DFT results

Compound, Symmetry, System, Functional, Remark, Electron effective mass m* [m_0]
monoclinic NaAgCuF4, Pc, shear strain of +4.5% between the [010] and [001] directions, PBEsol+U, doubtful, 2.58
monoclinic Cs2SiS4, C2/m, -, DFT (PBE), -, 2.80
PbCdS2, P3m1, -, DFT (PBEsol), -, 0.39
trigonal LaYSc2O6, P-3m1, -, DFT (PBEsol), -, 0.93
monoclinic Sn3Si2GeS12, P2, at 2.5 gigapascals, DFT (r2SCAN), -, 0.81
trigonal Pb2SnI6, P3m1, "(0001) biaxial strain, ε = +4.5%", DFT (LDA), -, 0.38
orthorhombic Mg5ZnO6, Cmmm, at 8 gigapascals, PBEsol+D3(BJ), -, 0.33
orthorhombic ordered Ge0.25Si0.75O2, Cmmm, "+3% equibiaxial strain in (001), other strain components zero", DFT (PBEsol), -, 0.38